Task: estimate the HSE06 result for monoclinic Ba3 Ge4 In2 [#12] (remark: doubtful: it includes the strain energy of another functional's geometry).
Answer: formation energy from the elements -0.54 eV atom⁻¹

Task: estimate the PET-OMat-S (machine-learned potential) result for Sn2Ge5C [Pm].
Answer: formation energy from the elements 0.33 eV atom⁻¹

Q: What does PET-OMat-S (machine-learned potential) give for a freestanding sheet of trigonal In1 Se3 Sn1 [#162] (1L) (remark: doubtful: it includes the strain energy of another functional's geometry)?
A: The formation energy from the elements is -0.36 eV atom⁻¹.

Task: estimate the HSE06 result for orthorhombic Ag2 Bi1 In3 [#42] (remark: doubtful: it includes the strain energy of another functional's geometry).
Answer: formation energy from the elements -0.01 eV atom⁻¹